DFT results

Formula, Symmetry, Theory, Density of states within about 0.2 eV of the Fermi level [states/eV per atom], Mean Fermi velocity [10⁵ m/s]
AlB2-type YB2, No. 191, DFT (LDA), 0.335, 5.872